DFT results

## Li5Ni (P-62m, No. 189)
r2SCAN meta-GGA results
volume: 15.5 Å³/atom